Calculated properties

compound; symmetry; method; volume [Å3/atom]
Ta-Ru-Al compound Ta4RuAl11; C222; PBE; 15.8